Calculated properties

C6H6AlIO2 [P-1], at 2 GPa / r2SCAN+D3(BJ) / V/N: 10.8 Å³/atom
orthorhombic Pt₄NiGa [Cmmm, orthorhombic], non-spin-polarized / DFT (PBEsol) / V/N: 14.0 Å³/atom
monoclinic BeAs₂ [C2/c, monoclinic], +1.6% equibiaxial strain in (001) / DFT (r2SCAN) / V/N: 19.3 Å³/atom
triclinic C₄H₁₂P₁₀S₈ [P1̄, triclinic], at 2 gigapascals / rVV10 / V/N: 14.8 Å³/atom
monoclinic Cu₄Ag₂Al₉ [C2/m, monoclinic], under uniaxial strain of +1.5% in the [010] direction / EAM (force field) / V/N: 15.6 Å³/atom
trigonal PbHg₃SSe₃ [P3m1, trigonal] / DFT (PBEsol) / V/N: 30.1 Å³/atom
Sc5Cu4Al [P4/mmm], +3% uniaxial strain along [100] / hybrid DFT (HSE06) / V/N: 18.0 Å³/atom
rhombohedral ordered ScIn₀.₅Ga₀.₅O₃ [R3, rhombohedral], under uniaxial strain of -0.75% in the [112̄0] direction / DFT (PBEsol) / V/N: 11.4 Å³/atom
tetragonal TiZnAu [I4mm, tetragonal] / DFT (PBEsol) / V/N: 15.7 Å³/atom
triclinic InSbSe₄ [P1̄, triclinic] / rVV10 / V/N: 27.5 Å³/atom
cubic NbWMn₂ [Fm3̄m, cubic] / MACE-MPA-0 (machine-learned potential) / V/N: 14.0 Å³/atom
NbCo2Si [Fm-3m] / DFT (PBEsol) / V/N: 12.2 Å³/atom